First-principles data

## zinc-blende aluminium antimonide, Zn-on-Al substitution (ZnAl), charge -1, defect conc. 1E20 cm-3, w/o free-carrier scattering
r2SCAN + T-matrix and Boltzmann transport results
remark: this method missed its lab check on dopants that give free carriers; the defect's scattering is probably a little low
κ_ph at 300 K for a 20 nm phonon-boundary scattering length: 5.22 W/m·K
κ_ph at 300 K for a 100 nm phonon-boundary scattering length: 12.6 W/m·K
κ_ph at 300 K for a 1000 nm phonon-boundary scattering length: 26.1 W/m·K

## Ti replacing Hf near the interface of an amorphous HfO₂ layer on amorphous SiO₂, 0.4 Å into the amorphous HfO2 from interface 2, at a site bonded to 7 O, Fermi level at the VBM of amorphous HfO2, against hcp Ti and hcp Hf
HISS results
remark: one site in one model; includes a wider rearrangement of the stack; not converged with the cell's size; a hybrid's energy for a metal is a doubtful reference; not checked against measurements
E_f (q = -3): 15.68 eV
E_f (q = -4): 21.44 eV

## dangling bond of N3≡Ga• type near the SiO₂ interface with both polar faces of Al₀.₂₅Ga₀.₇₅N, 0.6 Å into the Al0.25Ga0.75N from interface 1, the metal face, (0001), of Al0.25Ga0.75N against SiO2, total charge 0, reaction: Ga• + H2O → Ga-OH + H
RPBE results
remark: one path at one site in one model; the released atom ends up bonded, not free; may include a change elsewhere in the stack; the products have a lower arrangement; not checked against measurements
energy of the reaction-path end point relative to the neutral dangling bond and H₂O at infinite separation: 0.91 eV

## clean Si(100)-p(2×2) surface with buckled dimers, etch step SF4(g) → F (on 1 Si) + SF3 (on 1 Si) (SF4 breaking its S-F bond), 1.18 nm² supercell
r2SCAN+rVV10 results
vibrational zero-point correction to ΔE_ads of the unreacted molecule: 0.02 eV
ZPE correction to ΔE_rxn (product relative to separated reactants): 0.01 eV

## clean Pt(111), ordered monolayer of the thiol C11H24S (R-SH → RS* + ½ H2, R = undecyl)
optB88-vdW on rev-vdW-DF2 geometries results
remark: this kind of calculation missed its lab check
surface coverage that minimizes the energy per molecule (out of 3.75, 4.28 and 5): 3.75 molecules/nm²

## Ru self-adatom on Ru(0001) with 25 at.% Cu in the outermost layer
r2SCAN+rVV10 results
remark: this method missed its lab check on metal adatoms; the slab's magnetism may be an artefact; the added element's arrangement is assumed
adatom binding energy relative to the free atom (negative = bound): -5.540 eV

## a-Si₃N₄ with 4.3 NH₂/nm² and 4.3 NH/nm², HfCl4 adsorbed on a full inhibitor layer of methanesulfonic acid (bound by MeSO3H + NH2* → CH3SO3* + NH3; 3.4 per nm²), less one molecule per cell,, 1.16 nm² supercell, gas pressure 10 Pa
transition-state theory on r2SCAN+rVV10 results
remark: not checked against measurements; a better pose may have been missed; one patch of a glass that a learned potential made; the slab has a lower form; with estimated vibrations
log10 of the fractional coverage of physisorbed or chemisorbed intact molecules in equilibrium with the gas at 250 °C, not counting reactions: -2.1

## In-Ga-Zn oxide (amorphous, 1:1:2 metal atomic ratio), O atom (neighbours Zn at 1.95 Å (which has 4 O), Zn at 2.04 Å (4 O), In at 2.05 Å (5 O), In at 2.14 Å (6 O)), defect-free, melt-quenched sample 1, broadened by 1 eV, energy scale aligned to the experimental peak of ZnO
r2SCAN with a full core hole results
remark: such values missed their lab check; a learned potential made the glass
O K-edge absorption threshold (taken at a cross-section of 0.25 Mb): 531.58 eV
E_centroid (O K-edge XAS, 528–548 eV): 538.86 eV
O K-edge NEXAFS peak position (1st of 4): 534.2 eV
O K-edge absorption peak energy (2nd of 4 peaks): 538.4 eV
position of the 3rd of 4 oxygen K-edge X-ray absorption peaks: 541.2 eV
E_peak (O K-edge XAS, peak 4 of 4): 546.3 eV

## the gas-phase dissociative ionization e⁻ + SiH2Ph → SiHPh + H⁺ + 2 e⁻
ωB97M-V//ωB97X-D3(BJ) results
remark: not checked against measurements
E_th (thermochemical, 0 K): 16.12 eV

## gaseous isopropoxodimethylaluminium dimer ([AlMe2(OiPr)]2), O atom (bonded to C and 2 Al; one of 2 alike), in the isolated-molecule limit
PBEsol ΔSCF on r2SCAN+rVV10 geometries results
remark: its lab check passed, but lacked some of these elements
O 1s XPS binding energy on the vacuum scale with single-line experimental calibration: 537.84 eV
O 1s chemical shift referenced to the oxygen atom bonded to 2 H in the free H₂O molecule: -2.06 eV

## reactant complex (RC) of the oxidative addition RhCl(CO)(g) + CH₄(g) → RhH(CH₃)Cl(CO)(g), triplet state
ωB97X-D3(BJ) results
remark: a structure keeps a stray imaginary mode
d(C–H) for the bond broken by the reaction: 1.10 Å
Mayer bond order for the carbon–hydrogen bond that undergoes cleavage in the reaction: 0.95
distance between the Rh and C atoms that become bonded in the reaction: 2.92 Å
Rh-C MBO (bond formed on reaction): 0.12
distance between the Rh and H atoms that become bonded in the reaction: 2.52 Å
Rh-H MBO (bond formed on reaction): 0.05

## aqueous [Zn(C2H2N3)(H2O)5]⁺, octahedral, singlet, ligand bound by 1 ring N; ligand, in any protonation state: 1,2,3-triazole
ωB97M-V/SMD//B3LYP-D4 with no outer waters results
WBI(Zn–N_ring): 0.19
lowest Zn–O(H2O) WBI: 0.09
largest Zn–O(water) Wiberg bond index: 0.12

## Ruddlesden-Popper-type Sr₄Ti₃O₁₀, (001) film clamped to the lattice of SrRuO3, space group Cmce, the ideal Ruddlesden-Popper cell's axes a ≤ b
DFT-LDA results
remark: the same calculation in PBEsol on the r2SCAN+rVV10 structure missed its lab check; its symmetry isn't settled
aa component of the electronic dielectric tensor: 5.75
ε_∞ (E ∥ b): 5.75
ε_∞ (E ∥ c): 5.54

## amorphous SiO₂ surface with an OH density of 4.1 nm⁻², reaction O-H* + RuO4 → O-RuO3(OH)* at a full inhibitor layer of butyltrihydroxysilane (bound by Si(nBu)(OH)3 + H* → SiC4H11O2* + H2O; 2.8 per nm²), 1.45 nm² supercell, gas pressure 10 Pa
transition-state theory on r2SCAN+rVV10 results
remark: not checked against measurements; one patch of a glass that a learned potential made; the product can fall back, so it assumes a further step that takes 1 s; the slab has a lower form; with estimated vibrations
log₁₀ of the net reaction rate per surface site (s⁻¹) at 150 °C, side reactions ignored: -22.2
log₁₀ of the net reaction rate per surface site (s⁻¹) at 250 °C, side reactions ignored: -20.3
log₁₀ of the net reaction rate per surface site (s⁻¹) at 350 °C, side reactions ignored: -19.0

## amorphous In-Zn-O with In:Zn = 1:5, In atom (bonded to 5 O; to 6 O without the defect; 2.17 Å from the defect) at an O vacancy (charge 0; the missing O was bonded to 1 In and 3 Zn; nearest metals Zn at 1.7 Å, Zn at 1.8 Å, Zn at 2.1 Å, In at 2.2 Å and Zn at 2.9 Å)
HSE06 on r2SCAN geometries results
remark: such values missed their lab check, which had only other elements; a learned potential made the glass; it may ionize in a larger cell; the sign means little, as η is near 1
quadrupole coupling constant C_Q of ¹¹⁵In: -141 MHz

## the reaction Rh(EtCp)(chd)* → Rh(cyclo[CH2CHCHCHCHCH])(EtCp)* + H* on Rh(211), chd: 1,3-cyclohexadiene
harmonic transition-state theory on optB88-vdW//rev-vdW-DF2 results
remark: the same calculation in rev-vdW-DF2 missed its lab check on barriers; further bonds break past the saddle
log10(k_f/s⁻¹) at 200 °C: 7.9
log10(k_f/s⁻¹) at 300 °C: 8.8
log10(k_f/s⁻¹) at 400 °C: 9.5
log10 of the reaction probability per gas-surface collision at 300 °C: 0.0

## gas-phase dissociative ionization e⁻ + AlMe2(NSi2H6) → AlMe2⁺ + NSi2H6 + 2 e⁻
PBE0-D3(BJ)//ωB97X-D3(BJ) results
remark: not checked against measurements
E_th (thermochemical, 0 K): 10.95 eV

## wurtzite AlN with 8.33% Sc on the cation sublattice, +3% biaxially strained (0001) film, disorder represented by a single Al₄₄Sc₄N₄₈ SQS, concerted polarization flip through the flat-layered hexagonal structure
r2SCAN+rVV10 results
remark: not checked against measurements
polarization switching barrier: 168.9 meV per formula unit
end-point energy difference of the switching path (final minus initial) at fixed dopant arrangement: 0.0 meV per formula unit

## layered hexagonal (held flat) GaN with La on 8.33% of the cation sites, clamped to the wurtzite phase's (0001) plane at -1% biaxial strain, one quasi-random Ga44La4N48 cell
r2SCAN+rVV10 results
average volume per cation: 25.00 Å³
axial ratio c/a: 1.736
σ_∥ (mean in-plane stress, tensile positive): -10.9 GPa

## InPdLi₂ (F4̄3m), single-crystalline, (111) top surface, in-plane current with I ⟂ [101̄], specularity parameter p = 0 at all surfaces
r2SCAN + a Boltzmann size-effect model results
remark: not checked against measurements; its bulk resistivity comes from a calculation that missed its lab check
film resistivity ρ at t = 5 nm, T = 295 K: 17.2 micro-ohm cm
film resistivity ρ at t = 10 nm, T = 295 K: 12.7 micro-ohm cm
film resistivity ρ at t = 20 nm, T = 295 K: 10.4 micro-ohm cm

## the gas-phase reaction WCl5 + cyclo[CH2SiH2CH2SiH2] → W(CH2SiH2CH2SiH2Cl)Cl4, second reactant: a molecular model of a carbosilane ring of two Si; surface modeled: a low-k organosilicate
transition-state theory with Eckart tunneling on ωB97M-V//ωB97X-D3(BJ) (ωB97X-V for some structures) results
remark: not checked against measurements; strong spin-orbit coupling is left out
log10 k at 100 °C (high-pressure limit, k in cm³ molecule⁻¹ s⁻¹): -25.0
log10 k at 200 °C (high-pressure limit, k in cm³ molecule⁻¹ s⁻¹): -22.9
log10 k at 300 °C (high-pressure limit, k in cm³ molecule⁻¹ s⁻¹): -21.4
log10 k at 400 °C (high-pressure limit, k in cm³ molecule⁻¹ s⁻¹): -20.4

## monoclinic HfO2 (P21/c), interstitial Ru, charge +1, spin 1/2, about Ci symmetry, nucleus: O with 4 Hf at 2.15 to 2.28 Å, 2.67 Å from the atom with the most spin, mean of 2 alike
PBEsol on HSE06 geometries results
remark: the sign means little, as η is near 1
quadrupolar coupling constant χ of oxygen-17: 1.19 MHz

## Br-adsorbed Al(111) (θ = 4.8 Br/nm², initially adsorbate-free surface), reaction 1/2 Br2(g) → Br(surface), surface unit cell of 0.83 nm²
rev-vdW-DF2//r2SCAN+rVV10 results
remark: r2SCAN+rVV10 missed its lab check; a rebuilt layer, which a real surface needn't reach
mean reaction energy between zero coverage and this coverage: -1.79 eV
average reaction energy from 3.6 per nm² to this coverage: -1.92 eV

## 4H-SiC (P63mc), Mn on Si's site, 4H polytype, charge -1, spin 2, on the quasi-cubic site of Si, about Cs symmetry, nucleus: Si with 4 C at 1.87 to 1.91 Å, 3.1 Å from the atom with the most spin, mean of 3 alike
HSE06 hybrid DFT results
remark: the isotropic part lacks core polarization
smallest-magnitude principal value of the ²⁹Si hyperfine tensor: -8.07 MHz
intermediate-magnitude principal value of the ²⁹Si hyperfine tensor: -8.37 MHz
²⁹Si HF tensor principal value A_ii (largest in magnitude): -10.3 MHz

## dissociative electron attachment to gas-phase GaH₃(py) yielding GaH₃⁻ and pyridine, py: pyridine
PBE0-D3(BJ)//ωB97X-D3(BJ) results
remark: not checked against measurements
E_th (thermochemical, 0 K): 0.60 eV

## HfF₄(100), reaction Hf(acnac)* + 3 F* → Hf vacancy + HfF3(acnac)(g) (acnac = 4-iminopent-2-en-2-olate) at a top Hf atom (originally bonded to 6 F), surface unit cell of 1.52 nm²
r2SCAN+rVV10 results
remark: not checked against measurements
desorption energy of the etching product: 4.57 eV

## TaN(100) (cubic, clean, distorted), Si atom (bonded to N and 3 C) of intact adsorbed SiMe3(NMe2), surface coverage 0.65 nm⁻²
r2SCAN on r2SCAN+rVV10 geometries results
remark: the thin slab distorts; the surface is metastable, as it has a lower form; at best metastable, as a reacted form is lower
initial-state Bader charge of Si (no core hole): 2.84 e

## a-InGaZnO₄ (low density, 5.24 g/cc), O atom (bonded to 3 In and 1 Ga at 1.83 to 2.61 Å), defect-free quenched configuration #8
r2SCAN with semicore states results
remark: such values missed their lab check; a learned potential made the glass
¹⁷O quadrupolar coupling constant C_Q: -2.67 MHz

## gas-phase reaction PMe2Et → PMe2 + Et
a collision-limit estimate on CCSD(T)//PBE0-D3(BJ) results
remark: not checked against measurements
log10 of an upper bound on the high-pressure rate constant in s⁻¹ at 200 °C: -13.0
log10 of an upper bound on the high-pressure rate constant in s⁻¹ at 300 °C: -7.3
log10 of an upper bound on the high-pressure rate constant in s⁻¹ at 400 °C: -3.3

## gas-phase dissociative electron attachment e⁻ + GeCl3(OSiMe3) → GeCl2(OSiMe3) + Cl⁻
ωB97M-V//ωB97X-D3(BJ) results
remark: not checked against measurements
E_th (thermochemical, 0 K): 0.32 eV

## the gas-phase dissociation Ti(OH)3 → Ti(OH)2 + OH
PBE0-D3(BJ)//ωB97X-D3(BJ) results
remark: not checked against measurements
BDE(0 K): 4.96 eV

## interstitial H in amorphous In-Ga oxide (In:Ga = 1:2), 180-atom sample no. 2
HISS + transition-state theory with r2SCAN prefactors results
remark: a learned potential made the glass; the activation energy is too high, to judge by measurements
lg(D / cm² s⁻¹) at 100 °C, Fermi level at E_C, with trapping at charge -1: -20.8
lg(D / cm² s⁻¹) at 200 °C, Fermi level at E_C, with trapping at charge -1: -16.5
lg(D / cm² s⁻¹) at 300 °C, Fermi level at E_C, with trapping at charge -1: -13.8
lg(D / cm² s⁻¹) at 400 °C, Fermi level at E_C, with trapping at charge -1: -11.8